| Formula | System | Functional | Shortest Sn–O bond length [Å] | Length of the longest tin–oxygen bond [Å] | Shortest adsorbate–surface Sn–O distance [Å] | Sn-O bond length to surface (max) [Å] | z coordinate relative to the highest non-hydrogen atom of the slab without adsorbate [Å] |
|---|---|---|---|---|---|---|---|
| SiO2(101) (α-cristobalite, single SiOH: 4.9 nm⁻²) | Sn atom (bonded to 4 O, and to 2 O of the surface) of intact adsorbed Sn(OMe)4, adsorbed at an areal density of 0.61/nm² | r2SCAN+rVV10 | 1.98 | 2.00 | 2.30 | 2.41 | 1.4 |